First-principles data

[r²SCAN+rVV10] In2TeS2 (space group No. 109): depth of the self-trapped hole's level = 0.40 eV, hole self-trapping energy = 0.138 eV